First-principles data

Within r²SCAN on r²SCAN+rVV10 geometries, a surface Mo atom (bonded to 2 O and 10 Mo, and to O of the adsorbate; 1.1 Å below the adsorbate-free surface's top heavy atom) beside intact adsorbed acetylacetone (enol) on 0.5 ML O(3-fold hollow)/Mo(110)-(2×1) (surface coverage 0.89 nm⁻²) (remark: at best metastable, as a reacted form is lower) is found to have a ground-state QTAIM charge of Mo of 0.73 e and a Mo Bader charge (core-hole state, incl. hole charge) of 0.28 e.